Relaxed structures from a DFT study of Y in place of Ti at the head-to-tail 90° domain wall on (101) in tetragonal PbTiO3

They can include metastable forms and reference structures, such as a clean host or a free molecule. Learned potentials proposed many of the starting structures, and made any amorphous part.

The defect with the wall at one place (O156Pb52Ti51Y, charge -1), relaxed in r2SCAN+rVV10:
260
Lattice="5.7218 7.7498 0 -5.7218 7.7498 0 3.587 -0.0001 37.0891" pbc="T T T"
O -4.222 5.814 0.42
O 1.499 5.814 0.415
O -4.222 9.69 0.416
O 1.5 9.688 0.416
O -1.347 1.937 0.47
O -1.349 5.814 0.475
O -1.347 9.69 0.47
O -1.348 13.563 0.47
O 0.109 3.876 1.835
O 0.109 7.751 1.835
O 5.832 7.751 1.835
O 0.11 11.625 1.835
Ti -0.083 1.939 2.079
Ti -0.084 5.813 2.079
Ti -0.083 9.688 2.079
Ti -0.083 13.563 2.078
Pb 2.674 3.876 2.202
Pb -3.048 7.751 2.202
Pb 2.674 7.751 2.202
Pb 2.674 11.625 2.202
O 1.464 1.939 3.258
O -1.4 5.814 3.28
O 1.464 5.814 3.257
O 4.322 5.813 3.277
O -1.4 9.688 3.277
O 1.464 9.688 3.258
O 4.321 9.688 3.277
O 1.464 13.563 3.259
O 2.787 3.876 4.671
O -2.935 7.751 4.672
O 2.787 7.751 4.671
O 2.787 11.626 4.672
Ti -3.182 5.813 4.932
Ti 2.54 5.813 4.931
Ti -3.182 9.688 4.932
Ti 2.54 9.688 4.932
Pb -0.44 3.876 5.04
Pb -0.44 7.75 5.04
Pb 5.282 7.75 5.039
Pb -0.44 11.626 5.039
O 1.231 1.938 6.113
O -1.619 5.813 6.104
O 1.231 5.813 6.112
O 4.103 5.813 6.103
O -1.619 9.688 6.104
O 1.231 9.688 6.113
O 4.103 9.688 6.103
O 1.231 13.563 6.113
O -0.31 3.876 7.524
O -0.31 7.751 7.524
O 5.412 7.75 7.523
O -0.31 11.626 7.523
Ti -0.563 1.938 7.783
Ti -0.563 5.813 7.783
Ti -0.563 9.688 7.783
Ti -0.563 13.563 7.783
Pb 2.178 3.875 7.9
Pb -3.544 7.75 7.9
Pb 2.178 7.75 7.9
Pb 2.178 11.625 7.9
O 1.006 5.813 8.949
O 1.005 1.938 8.95
O -1.873 5.813 8.962
O 3.848 5.813 8.96
O -1.874 9.688 8.961
O 1.005 9.688 8.95
O 3.848 9.688 8.961
O 1.006 13.563 8.951
O 2.306 3.875 10.372
O -3.415 7.75 10.372
O 2.306 7.751 10.372
O 2.307 11.626 10.372
Ti 2.068 1.937 10.639
Ti 2.069 5.813 10.638
Ti 2.068 9.688 10.639
Ti 2.068 13.563 10.639
Pb -0.916 3.875 10.75
Pb -0.916 7.75 10.75
Pb 4.805 7.75 10.749
Pb -0.916 11.625 10.749
O 0.747 1.937 11.814
O -2.095 5.813 11.8
O 0.745 5.813 11.812
O 3.628 5.813 11.797
O -2.095 9.688 11.798
O 0.747 9.688 11.814
O 3.627 9.688 11.798
O 0.746 13.563 11.815
O -0.774 3.875 13.206
O 4.946 7.75 13.204
O -0.774 7.751 13.205
O -0.776 11.625 13.205
Ti -0.942 5.813 13.489
Ti 4.779 5.813 13.487
Ti -0.944 9.688 13.489
Ti 4.778 9.687 13.489
Pb 1.807 3.873 13.58
Pb -3.916 7.75 13.584
Pb 1.807 7.752 13.58
Pb 1.806 11.625 13.584
O 0.564 1.934 14.619
O 0.57 5.813 14.61
O 0.564 9.691 14.619
O 0.564 13.563 14.618
O -2.307 5.813 14.677
O 3.411 5.813 14.669
O -2.31 9.686 14.673
O 3.412 9.689 14.673
O 1.965 3.873 16.035
O -3.753 7.748 16.039
O 1.965 7.753 16.035
O 1.969 11.627 16.039
Ti 2.149 1.936 16.311
Ti 2.145 5.813 16.301
Ti 2.149 9.689 16.311
Ti 2.155 13.562 16.312
Pb -0.618 3.869 16.443
Pb 5.105 7.75 16.445
Pb -0.618 7.756 16.443
Pb -0.617 11.626 16.445
O 0.618 1.936 17.477
O -2.242 5.813 17.495
O 0.604 5.813 17.451
O 3.474 5.813 17.481
O -2.24 9.69 17.488
O 0.618 9.69 17.477
O 3.481 9.685 17.488
O 0.616 13.562 17.475
O -0.694 3.871 18.884
O 5.027 7.749 18.89
O -0.694 7.754 18.884
O -0.695 11.626 18.89
Ti -0.463 5.813 19.156
Ti 5.277 5.813 19.17
Ti -0.461 9.693 19.176
Ti 5.261 9.683 19.176
Pb 2.511 3.875 19.285
Pb -3.199 7.75 19.317
Pb 2.511 7.751 19.285
Pb 2.523 11.625 19.317
O 0.855 1.93 20.349
O 0.884 5.813 20.275
O 3.721 5.813 20.312
O -2.002 9.675 20.34
O 0.855 9.695 20.349
O 3.72 9.7 20.34
O 0.863 13.563 20.349
O -1.993 5.813 20.35
O 2.412 3.863 21.727
O 2.412 7.762 21.727
O -3.292 7.745 21.768
O 2.43 11.63 21.768
Ti 2.69 5.813 22.009
Ti 2.654 1.948 22.05
Pb -0.085 3.841 22.141
Pb -0.085 7.784 22.142
Ti 2.654 9.678 22.05
Ti 2.667 13.563 22.057
Pb 5.635 7.741 22.184
Pb -0.087 11.634 22.184
O 1.122 5.813 23.025
O 1.106 1.893 23.22
O -1.754 5.813 23.233
O 3.971 5.813 23.227
O 3.949 9.61 23.225
O 1.106 9.732 23.221
O -1.773 9.765 23.225
O 1.115 13.563 23.235
O -0.288 3.702 24.589
O -0.288 7.924 24.589
O 5.5 7.726 24.655
O -0.222 11.649 24.655
Y 0.081 5.813 24.944
Ti 5.778 5.813 24.938
Ti 0.053 9.724 24.94
Ti 5.774 9.652 24.94
Pb 3.053 3.879 25.114
Pb 3.053 7.747 25.114
Pb -2.728 7.784 25.091
Pb 2.993 11.592 25.09
O 1.365 1.943 26.128
O 4.199 9.647 26.142
O -1.523 9.729 26.142
O 1.365 9.683 26.128
O 1.325 13.563 26.148
O -1.694 5.813 26.19
O 4.263 5.813 26.152
O 1.602 5.813 26.407
O 2.945 3.85 27.631
O -2.854 7.763 27.59
O 2.944 7.776 27.631
O 2.867 11.613 27.59
Ti 3.164 1.922 27.84
Ti 3.12 5.813 27.786
Ti 3.164 9.705 27.839
Ti 3.135 13.563 27.844
Pb 6.096 7.734 27.94
Pb 0.375 11.642 27.94
Pb 0.459 3.891 27.965
Pb 0.459 7.735 27.965
O 1.579 1.955 29.011
O -1.264 5.813 29.027
O 4.469 5.813 29.024
O -1.253 9.655 29.029
O 1.579 9.671 29.011
O 4.468 9.721 29.028
O 1.543 13.563 29
O 1.617 5.813 29.09
O 0.264 3.881 30.446
O 0.264 7.745 30.446
O 5.976 7.758 30.425
O 0.254 11.618 30.425
Ti 0.527 5.813 30.701
Ti 6.217 5.813 30.66
Ti 0.518 9.686 30.675
Ti 6.24 9.69 30.675
Pb 3.502 3.895 30.753
Pb -2.219 7.745 30.782
Pb 3.502 7.732 30.753
Pb 3.502 11.631 30.782
O 4.651 5.813 31.849
O 1.819 1.932 31.869
O -1.065 5.813 31.865
O 1.82 5.813 31.907
O -1.057 9.684 31.855
O 1.819 9.694 31.869
O 4.664 9.693 31.855
O 1.804 13.563 31.854
O 3.349 3.875 33.278
O -2.376 7.749 33.278
O 3.349 7.752 33.278
O 3.346 11.627 33.278
Ti 3.595 1.942 33.513
Ti 3.584 5.813 33.52
Ti 3.595 9.685 33.513
Ti 3.594 13.563 33.526
Pb 0.863 3.87 33.624
Pb 6.584 7.748 33.615
Pb 0.863 7.756 33.624
Pb 0.862 11.629 33.615
O 2.024 1.938 34.693
O -0.817 5.813 34.72
O 2.028 5.814 34.705
O 4.903 5.813 34.71
O -0.819 9.688 34.712
O 2.024 9.689 34.693
O 4.903 9.689 34.712
O 2.022 13.563 34.693
O 0.699 3.875 36.103
O 0.699 7.752 36.103
O 6.42 7.75 36.099
O 0.698 11.626 36.099
Pb 3.857 3.877 36.435
Ti 0.875 5.813 36.365
Ti 6.597 5.813 36.361
Pb 3.857 7.75 36.435
Pb -1.865 7.754 36.437
Ti 0.877 9.69 36.361
Ti 6.599 9.687 36.361
Pb 3.856 11.622 36.438

The defect with the wall at one place (O156Pb52Ti51Y, charge -1), relaxed in r2SCAN+rVV10:
260
Lattice="5.7218 7.7498 0 -5.7218 7.7498 0 2.1353 -0.0001 37.0891" pbc="T T T"
O 1.1 5.813 0.343
O 1.105 1.935 0.351
O -1.741 5.813 0.402
O 3.976 5.813 0.41
O -1.742 9.689 0.405
O 1.105 9.692 0.351
O 3.979 9.687 0.405
O 1.105 13.563 0.351
O -0.297 3.873 1.767
O 5.422 7.749 1.772
O -0.297 7.753 1.768
O -0.3 11.627 1.772
Ti -0.481 1.937 2.044
Ti -0.477 5.813 2.033
Ti -0.481 9.69 2.044
Ti -0.487 13.563 2.044
Pb 2.285 3.87 2.176
Pb -3.438 7.75 2.178
Pb 2.285 7.757 2.176
Pb 2.284 11.627 2.178
O 1.051 1.936 3.21
O -1.805 5.813 3.214
O 1.064 5.813 3.185
O 3.91 5.813 3.228
O -1.813 9.686 3.221
O 1.051 9.691 3.21
O 3.909 9.691 3.221
O 1.052 13.563 3.208
O 2.362 3.872 4.617
O -3.359 7.75 4.623
O 2.362 7.755 4.617
O 2.362 11.626 4.623
Ti -3.61 5.813 4.903
Ti 2.13 5.813 4.89
Ti -3.593 9.683 4.909
Ti 2.128 9.693 4.91
Pb -0.844 3.875 5.019
Pb -0.844 7.751 5.019
Pb 4.866 7.751 5.05
Pb -0.856 11.626 5.05
O -2.053 5.813 6.045
O 0.784 5.813 6.01
O 0.812 1.931 6.082
O 3.661 5.813 6.084
O -2.052 9.701 6.074
O 0.812 9.696 6.082
O 3.669 9.675 6.074
O 0.804 13.563 6.082
O -0.745 3.864 7.461
O 4.96 7.745 7.502
O -0.744 7.763 7.461
O -0.762 11.631 7.502
Ti -1.023 5.813 7.743
Ti -0.987 1.948 7.784
Ti 4.722 5.813 7.791
Ti -0.987 9.678 7.784
Pb 1.753 3.841 7.875
Pb -3.967 7.742 7.918
Pb 1.753 7.784 7.875
Pb 1.754 11.634 7.918
O 0.545 5.813 8.759
O 0.561 1.894 8.954
O -2.305 5.813 8.96
O 3.422 5.813 8.967
O -2.282 9.611 8.959
O 0.562 9.732 8.954
O 3.44 9.765 8.959
O 0.553 13.563 8.969
O 1.955 3.702 10.323
O 1.956 7.923 10.323
O -3.833 7.727 10.389
O 1.89 11.649 10.389
Ti 1.615 1.902 10.674
Y 1.587 5.813 10.678
Ti 1.615 9.724 10.673
Ti 1.612 13.563 10.672
Pb -1.385 3.879 10.847
Pb -1.384 7.747 10.847
Pb 4.396 7.783 10.824
Pb -1.326 11.592 10.823
O 0.302 1.944 11.862
O -2.595 5.813 11.885
O 3.363 5.812 11.924
O -2.531 9.647 11.876
O 0.303 9.682 11.862
O 3.191 9.729 11.875
O 0.343 13.563 11.881
O 0.065 5.816 12.14
O 4.523 7.763 13.323
O -1.199 11.613 13.323
O -1.276 3.851 13.363
O -1.277 7.777 13.365
Ti -1.452 5.813 13.52
Ti 4.256 5.813 13.577
Ti -1.496 9.704 13.573
Ti 4.227 9.672 13.572
Pb 1.21 3.891 13.698
Pb -4.428 7.734 13.673
Pb 1.209 7.735 13.697
Pb 1.294 11.641 13.673
O 0.09 1.955 14.744
O 0.09 9.672 14.745
O 0.126 13.563 14.733
O -2.8 5.814 14.758
O 0.052 5.813 14.823
O 2.933 5.813 14.761
O -2.8 9.721 14.762
O 2.923 9.656 14.761
O 1.405 3.881 16.179
O 1.405 7.745 16.179
O -4.306 7.758 16.158
O 1.416 11.618 16.158
Ti 1.153 1.94 16.408
Ti 1.143 5.813 16.434
Ti 1.153 9.686 16.408
Ti 1.175 13.563 16.393
Pb -1.832 3.894 16.487
Pb -1.832 7.732 16.487
Pb 3.889 7.745 16.515
Pb -1.832 11.631 16.515
O -0.148 1.932 17.602
O -2.981 5.813 17.582
O -0.15 5.813 17.641
O 2.735 5.813 17.598
O -2.994 9.693 17.588
O -0.148 9.694 17.602
O 2.728 9.683 17.588
O -0.134 13.563 17.587
O -1.678 3.874 19.012
O 4.048 7.749 19.012
O -1.678 7.752 19.012
O -1.674 11.627 19.012
Ti -1.923 9.684 19.247
Ti 3.799 9.691 19.247
Ti -1.912 5.813 19.254
Ti 3.799 5.813 19.259
Pb 6.532 7.747 19.348
Pb 0.81 11.629 19.348
Pb 0.809 3.87 19.357
Pb 0.809 7.756 19.357
O 2.49 1.939 20.446
O -0.356 5.813 20.438
O 5.372 5.813 20.426
O -0.352 9.689 20.427
O 2.49 9.687 20.446
O 5.37 9.687 20.427
O 2.491 13.563 20.444
O 2.488 5.813 20.453
O 0.974 3.875 21.836
O 6.696 7.75 21.832
O 0.974 7.751 21.836
O 0.974 11.626 21.832
Ti 0.796 1.936 22.094
Ti 0.799 5.813 22.098
Ti 0.796 9.69 22.094
Ti 0.798 13.563 22.094
Pb 3.539 3.871 22.171
Pb -2.183 7.749 22.169
Pb 3.539 7.754 22.171
Pb 3.539 11.626 22.169
O 2.308 1.937 23.238
O 2.309 5.813 23.242
O 2.308 9.689 23.238
O 2.309 13.563 23.238
O -0.565 5.813 23.297
O 5.156 5.813 23.292
O -0.567 9.69 23.292
O 5.155 9.686 23.292
O 3.698 3.875 24.657
O -2.023 7.75 24.657
O 3.698 7.751 24.657
O 3.699 11.625 24.657
Ti -1.829 5.813 24.902
Ti 3.891 5.813 24.9
Ti -1.831 9.687 24.901
Ti 3.891 9.688 24.901
Pb 1.134 3.875 25.024
Pb 6.856 7.75 25.024
Pb 1.134 7.75 25.024
Pb 1.134 11.626 25.024
O 2.345 1.938 26.08
O -0.514 5.813 26.102
O 2.344 5.813 26.08
O 5.208 5.813 26.099
O -0.513 9.688 26.099
O 2.345 9.688 26.08
O 5.208 9.688 26.1
O 2.344 13.563 26.08
O 1.02 3.875 27.494
O 1.02 7.751 27.494
O 6.742 7.75 27.493
O 1.02 11.625 27.493
Ti 1.267 1.938 27.754
Ti 1.267 5.813 27.754
Ti 1.267 9.688 27.754
Ti 1.267 13.563 27.754
Pb 4.247 3.876 27.861
Pb -1.475 7.75 27.861
Pb 4.247 7.75 27.861
Pb 4.247 11.625 27.861
O 2.576 1.938 28.935
O -0.296 5.813 28.925
O 2.576 5.813 28.934
O 5.426 5.813 28.925
O -0.296 9.688 28.925
O 2.576 9.688 28.935
O 5.426 9.688 28.925
O 2.576 13.563 28.934
O 4.116 3.875 30.345
O -1.605 7.75 30.345
O 4.116 7.75 30.345
O 4.117 11.625 30.345
Ti -1.353 5.813 30.605
Ti 4.369 5.813 30.604
Ti -1.353 9.688 30.605
Ti 4.369 9.688 30.605
Pb 1.628 3.875 30.721
Pb 1.628 7.751 30.721
Pb 7.35 7.75 30.722
Pb 1.628 11.626 30.722
O 2.801 1.938 31.772
O -0.042 5.813 31.782
O 2.8 5.813 31.771
O 5.679 5.813 31.783
O -0.042 9.688 31.783
O 2.801 9.688 31.772
O 5.68 9.688 31.783
O 2.801 13.563 31.772
O 1.499 3.875 33.193
O 1.5 7.751 33.193
O 7.221 7.75 33.193
O 1.499 11.626 33.194
Ti 1.737 1.938 33.46
Ti 1.737 5.813 33.459
Ti 1.737 9.688 33.46
Ti 1.737 13.563 33.461
Pb 4.721 3.876 33.571
Pb -1 7.751 33.57
Pb 4.721 7.75 33.571
Pb 4.722 11.625 33.57
O 3.058 1.938 34.636
O 0.178 5.813 34.618
O 3.06 5.813 34.633
O 5.9 5.813 34.621
O 0.178 9.688 34.62
O 3.058 9.688 34.636
O 5.9 9.688 34.62
O 3.059 13.563 34.636
O 4.579 3.875 36.027
O -1.141 7.75 36.026
O 4.579 7.751 36.027
O 4.581 11.626 36.026
Ti -0.975 5.813 36.309
Ti 4.746 5.813 36.31
Ti -0.974 9.688 36.31
Ti 4.748 9.688 36.31
Pb 1.997 3.874 36.402
Pb 1.997 7.753 36.402
Pb 7.72 7.75 36.405
Pb 1.998 11.626 36.406

The defect with the wall at one place (O156Pb52Ti51Y, charge -1), relaxed in r2SCAN+rVV10:
260
Lattice="5.7218 7.7498 0 -5.7218 7.7498 0 3.587 -0.0001 37.0891" pbc="T T T"
O -1.327 1.938 0.443
O -4.203 5.813 0.39
O -1.327 5.813 0.444
O 1.519 5.813 0.391
O -4.203 9.688 0.391
O -1.327 9.688 0.443
O 1.519 9.688 0.391
O -1.327 13.563 0.444
O 0.125 3.876 1.808
O 0.125 7.751 1.808
O 5.847 7.751 1.808
O 0.125 11.625 1.808
Ti -0.065 1.938 2.063
Ti -0.065 5.813 2.063
Ti -0.065 9.688 2.063
Ti -0.065 13.563 2.063
Pb 2.694 3.876 2.191
Pb -3.027 7.751 2.191
Pb 2.694 7.75 2.191
Pb 2.695 11.625 2.191
O 1.478 1.939 3.236
O 1.478 5.813 3.237
O 1.478 9.688 3.236
O 1.479 13.563 3.235
O -1.387 5.813 3.254
O 4.336 5.813 3.254
O -1.386 9.688 3.253
O 4.336 9.688 3.253
O 2.798 3.876 4.65
O -2.924 7.751 4.649
O 2.798 7.75 4.65
O 2.797 11.625 4.649
Ti -3.167 5.813 4.919
Ti 2.554 5.813 4.921
Ti -3.168 9.689 4.92
Ti 2.554 9.688 4.92
Pb -0.424 3.876 5.035
Pb -0.424 7.751 5.035
Pb 5.298 7.751 5.033
Pb -0.424 11.626 5.033
O 1.24 1.94 6.093
O -1.609 5.813 6.086
O 1.241 5.813 6.095
O 4.113 5.813 6.086
O -1.609 9.688 6.086
O 1.241 9.687 6.093
O 4.113 9.689 6.086
O 1.239 13.563 6.089
O -0.305 3.876 7.506
O -0.305 7.75 7.506
O 5.419 7.751 7.504
O -0.303 11.625 7.504
Ti -0.551 1.938 7.776
Ti -0.552 5.813 7.776
Ti -0.551 9.689 7.776
Ti -0.55 13.563 7.774
Pb 2.191 3.878 7.901
Pb 2.191 7.749 7.901
Pb -3.53 7.753 7.896
Pb 2.192 11.623 7.896
O 1.012 1.941 8.937
O -1.869 5.813 8.946
O 1.011 5.813 8.941
O 3.859 5.813 8.948
O -1.866 9.691 8.947
O 1.012 9.686 8.937
O 3.856 9.686 8.947
O 1.018 13.563 8.927
O 2.31 3.878 10.361
O 2.31 7.749 10.361
O -3.411 7.753 10.354
O 2.311 11.623 10.354
Ti 2.076 1.941 10.636
Ti 2.073 5.813 10.643
Ti 2.076 9.686 10.636
Ti 2.082 13.563 10.625
Pb -0.906 3.873 10.751
Pb 4.817 7.75 10.753
Pb -0.906 7.754 10.751
Pb -0.905 11.627 10.753
O 0.751 1.939 11.805
O -2.089 5.813 11.785
O 0.747 5.813 11.812
O 3.628 5.813 11.795
O -2.092 9.686 11.793
O 0.751 9.687 11.805
O 3.63 9.691 11.793
O 0.745 13.563 11.778
O -0.767 3.876 13.197
O -0.768 7.75 13.197
O 4.953 7.755 13.198
O -0.768 11.621 13.198
Ti -0.918 5.813 13.478
Ti 4.788 5.813 13.487
Ti -0.938 9.684 13.492
Ti 4.784 9.692 13.492
Pb 1.825 3.873 13.613
Pb -3.906 7.752 13.573
Pb 1.825 7.753 13.613
Pb 1.816 11.624 13.573
O 0.568 1.948 14.624
O 0.577 5.813 14.625
O 0.567 9.678 14.624
O 0.6 13.563 14.552
O -2.289 5.813 14.652
O 3.445 5.813 14.696
O -2.293 9.699 14.681
O 3.429 9.677 14.681
O 1.997 3.879 16.049
O 1.997 7.747 16.049
O -3.754 7.761 16.004
O 1.968 11.615 16.004
Ti 2.136 1.927 16.33
Ti 2.151 5.813 16.338
Ti 2.136 9.698 16.33
Ti 2.174 13.563 16.275
Pb 5.091 7.79 16.431
Pb -0.63 11.586 16.432
Pb -0.636 3.886 16.471
Pb -0.636 7.74 16.471
O 0.635 13.563 17.31
O 0.62 1.984 17.505
O -2.245 5.813 17.502
O 0.63 5.813 17.518
O 3.466 5.813 17.524
O -2.269 9.603 17.51
O 0.62 9.642 17.505
O 3.453 9.773 17.51
O -0.723 3.901 18.928
O -0.723 7.725 18.928
O 4.932 7.925 18.863
O -0.79 11.451 18.863
Ti -0.452 5.813 19.218
Y 5.298 5.813 19.222
Ti -0.457 9.65 19.222
Ti 5.265 9.725 19.222
Pb 2.484 3.847 19.364
Pb -3.179 7.748 19.385
Pb 2.484 7.78 19.364
Pb 2.543 11.627 19.385
O 0.859 1.933 20.407
O -1.961 5.813 20.429
O 0.821 5.813 20.425
O -2.025 9.645 20.421
O 0.859 9.692 20.407
O 3.697 9.731 20.421
O 3.525 5.814 20.47
O 1.099 13.564 20.684
O 2.366 3.863 21.868
O -3.28 7.776 21.909
O 2.365 7.763 21.869
O 2.441 11.6 21.908
Ti 2.663 1.955 22.118
Ti 2.635 5.813 22.123
Ti 2.663 9.671 22.118
Ti 2.619 13.563 22.062
Pb -0.127 3.892 22.22
Pb -0.127 7.734 22.22
Pb 5.68 7.734 22.244
Pb -0.042 11.641 22.244
O 1.079 1.922 23.289
O -1.754 5.813 23.301
O 1.044 5.813 23.279
O 3.957 5.813 23.306
O -1.755 9.72 23.307
O 1.079 9.704 23.289
O 3.967 9.656 23.307
O 1.118 13.563 23.368
O -0.242 3.868 24.704
O 5.49 7.745 24.725
O -0.242 7.757 24.704
O -0.231 11.63 24.725
Ti 0.004 5.813 24.939
Ti 5.757 5.813 24.98
Pb -2.715 7.732 25.034
Ti 0.026 9.689 24.954
Ti 5.748 9.686 24.954
Pb 3.007 11.644 25.034
Pb 3.008 3.881 25.064
Pb 3.008 7.744 25.064
O 1.323 1.944 26.149
O -1.562 5.813 26.126
O 1.309 5.813 26.134
O 4.166 5.813 26.143
O -1.548 9.692 26.133
O 1.323 9.681 26.149
O 4.173 9.683 26.132
O 1.324 13.562 26.188
O 2.861 3.877 27.559
O 2.861 7.748 27.559
O -2.858 7.751 27.559
O 2.864 11.624 27.559
Ti 3.129 1.934 27.794
Ti 3.128 5.813 27.807
Ti 3.129 9.691 27.794
Ti 3.119 13.563 27.8
Pb 0.388 3.878 27.904
Pb 0.388 7.747 27.904
Pb 6.111 7.755 27.912
Pb 0.389 11.62 27.912
O 1.552 1.939 28.978
O -1.295 5.813 28.987
O 1.55 5.813 28.977
O 4.43 5.813 28.997
O -1.294 9.688 28.989
O 1.552 9.687 28.978
O 4.427 9.688 28.989
O 1.556 13.563 28.988
O 0.249 3.876 30.402
O 0.249 7.75 30.402
O 5.973 7.751 30.406
O 0.251 11.624 30.406
Ti 0.511 5.813 30.649
Ti 0.514 9.686 30.648
Ti 6.236 9.689 30.648
Ti 6.234 5.813 30.653
Pb 3.496 3.873 30.756
Pb -2.226 7.75 30.753
Pb 3.496 7.753 30.756
Pb 3.496 11.625 30.753
O 1.82 1.94 31.834
O -1.063 5.813 31.822
O 1.818 5.813 31.834
O 4.66 5.813 31.826
O -1.061 9.687 31.823
O 1.82 9.686 31.834
O 4.661 9.689 31.823
O 1.818 13.563 31.84
O 3.359 3.875 33.247
O -2.363 7.75 33.247
O 3.359 7.75 33.247
O 3.358 11.625 33.247
Ti 3.604 1.938 33.497
Ti 3.604 5.813 33.498
Ti 3.604 9.688 33.497
Ti 3.603 13.563 33.497
Pb 0.87 3.876 33.601
Pb 0.87 7.75 33.601
Pb 6.592 7.751 33.601
Pb 0.87 11.625 33.601
O 2.039 1.938 34.665
O -0.802 5.813 34.683
O 2.039 5.813 34.665
O 4.921 5.813 34.685
O -0.801 9.687 34.684
O 2.039 9.688 34.665
O 4.921 9.688 34.684
O 2.039 13.563 34.666
O 0.72 3.876 36.072
O 0.72 7.75 36.072
O 6.442 7.75 36.072
O 0.72 11.625 36.072
Ti 0.892 5.813 36.342
Ti 6.614 5.813 36.342
Ti 0.892 9.688 36.342
Ti 6.614 9.688 36.342
Pb 3.867 3.875 36.425
Pb -1.854 7.75 36.424
Pb 3.867 7.751 36.425
Pb 3.867 11.626 36.424
